We ran r2SCANh on Cs1 Ho1 Te3 Zn1 (Cmcm, no. 63) (remark: 4f levels left out) and found that its calculated minimum direct band gap is 2.28 eV. In the lab, it shows a band gap of 2.12 eV (orthorhombic, approximate).

When O21 Pb4 Se6 V2 (Fdd2, no. 43) is calculated with HSEsol, the calculated minimum direct band gap is 3.69 eV.